DFT results

| Compound | Functional | Remark | Activation energy from the adsorbed reactant [eV] |
|---|---|---|---|
| the reaction CH2CHCH(CH2)O* → CH2CHCHCH2* + O* on Mo(110) | optB88-vdW//rev-vdW-DF2 | the same calculation in rev-vdW-DF2 missed its lab check | 0.06 |
| the reaction CH3CO* → CH3C* + O* on Ru(0001) | rev-vdW-DF2 | this method missed its lab check | 0.81 |